At the r2SCAN level, ferroelectric LiNbO$_3$ [#161] (ε$_{biax}$ = -1% in the (0001) plane) shows an elastic strain energy of 1.550 meV per atom and an average in-plane stress (σ$_{xx}$ + σ$_{yy}$)/2 (tensile > 0) of -2.391 GPa.